DFT results

formula & space group & case & functional & remark & result \\
\hline
AlNbTi2C2 & P63mc, no. 186 & - & r2SCAN+SOC & - & ΔHf -0.87 eV/atom \\
AlPOSe3 & P1, no. 1 & - & DFT-PBEsol & - & volume 23.4 Å3/atom \\
Ba3Hf3Sb5P & Cm & - & DFT (r2SCAN) & - & ΔHf -0.98 eV/atom \\
BiY2O2 & I4/mmm, no. 139 & uniaxial strain ε = +4.5% along [100] & PET-OMat-S (machine-learned potential) & - & frequency of the lowest Γ-point optical mode (negative values denote imaginary frequencies) 51.65 cm⁻¹ \\
Al2B3N5 & Imm2, no. 44 & at p = 6 GPa & HLE17 & - & calculated bandgap energy 4.31 eV \\
Hf2PdAl3 & R-3m & - & LDA (VWN) & - & DOS within ~0.2 eV of EF 0.914 states/eV per atom \\
CNH6F & R3m & +1.5% biaxial strain in the (0001) plane & PBEsol+D3(BJ) & - & volume 8.1 Å3/atom \\
GaKSbH & R3m, no. 160 & - & AFQMC & - & cohesive energy per atom 2.636 eV/atom \\
Ru3CuNi2Pt2 & Fmmm, no. 69 & +2% (001) biaxial strain & DFT-PBEsol & - & DOS within ~0.2 eV of EF 1.596 states/eV per atom; strain energy 10.09 meV atom⁻¹; mean in-plane stress σ∥ (positive = tensile) 6.059 GPa \\
ZrZn2N2 & P-3m1, no. 164 & keeping the Mg2ZrN2 lattice & r2SCAN+SOC & - & DOS within ~0.2 eV of EF 0.094 states/eV per atom \\
SnCd4Se5 & I4/mmm, no. 139 & - & DFT (r2SCAN) & - & volume 23.8 Å3/atom \\
Zr4Si2CN & P-3m1 & -1.5% biaxial strain in the (0001) plane & DFT (r2SCAN) & without LO-TO splitting & ω_max(Γ) 574 cm⁻¹ \\
PdCs2Se2 & Immm, no. 71 & - & evGW0@r2SCAN & - & calculated bandgap energy 2.44 eV \\
CaLa & R-3m, no. 166 & - & DFT-PBEsol & - & (ρλ)_ab 11.08 10⁻¹⁶ Ω m²; bulk resistivity × MFP, c direction 14.95 10⁻¹⁶ Ω m² \\
Al9Mo2Ti & Fmmm, no. 69 & - & hybrid DFT (HSE06) & without LO-TO splitting & ω_max(Γ) 415 cm⁻¹ \\
HfSb2 & I4/mcm & - & DFT-PBEsol & - & frequency of the lowest Γ-point optical mode (negative values denote imaginary frequencies) 56.88 cm⁻¹ \\